Computed values

DD-PBE0 on HSE06 geometries predicts that Be on Ga's site next to Be on Ga's site in wurtzite GaN [P63mc] (charge -1, spin 1/2, about Cs symmetry) has a spin population summed over all Be atoms of 0.01 electrons, a spin population summed over all Ga atoms of 0.00 electrons and a spin population summed over all N atoms of 0.99 electrons. HSE06 hybrid DFT predicts that the complex formed by a Be-for-Si substitution and an O interstitial defect (Be_Si–O_i) in 4H-SiC (4H host, nearly Cs-symmetric S = 1/2 center at the silicon k site, net charge -1) has a spin population summed over all Be atoms of 0.00 electrons, a spin population summed over all C atoms of 0.84 electrons, a spin population summed over all O atoms of 0.08 electrons and a spin population summed over all Si atoms of 0.07 electrons.